Computed values

Compound; Symmetry; System; Method; Remark; Result
Bi2SeSCl2; Pmc2_1, orthorhombic; -; rev-vdW-DF2; doubtful; hole effective mass (harmonic mean over directions) 2.440 m_0
CdCs2GeSO3; P1, triclinic; -; PBEsol; doubtful; hole effective mass (harmonic mean over directions) 2.594 m_0
cubic LaAlO3; Pm-3m; -; PBEsol; doubtful; hole effective mass (harmonic mean over directions) 0.891 m_0
AlAgS2O8; C2/m, monoclinic; -; PBEsol; doubtful; hole effective mass (harmonic mean over directions) 3.354 m_0
V2Ag3LiK2O8; P-4, tetragonal; -; PBEsol; -; hole effective mass (harmonic mean over directions) 1.625 m_0
Y2Ni2O5; P42/m; -; PBEsol; doubtful: two programs disagree under PBEsol; hole effective mass (harmonic mean over directions) 7.186 m_0
GeI2 (germanium diiodide); R-3m, rhombohedral; 2D sheet, 2 ML; r²SCAN+rVV10; -; hole effective mass (harmonic mean over directions) 1.018 m_0
SrO4Cl2; Ccce, orthorhombic; 2D sheet, thickness 1 layer; vdW-DF3-opt2; doubtful; hole effective mass (harmonic mean over directions) 3.265 m_0
BiAs5Sb2Se4Te8; Pm, monoclinic; -; MGGAC; -; hole effective mass (harmonic mean over directions) 0.272 m_0
In2SeS; Imm2; sheet, 1 layer; r²SCAN+D3(BJ); doubtful; hole effective mass (harmonic mean over directions) 4.093 m_0
CaGa2SnO6; R-3; -; HSE06; doubtful; hole effective mass (harmonic mean over directions) 1.591 m_0
ordered Al0.75Ga0.25As0.75Sb0.25; Cm, monoclinic; -; r2SCAN; -; "hole effective mass (harmonic mean over directions) 0.244 m_0; mixing enthalpy with respect to Pm Ga4As3Sb and Pm Al4As3Sb 1.500 meV atom⁻¹"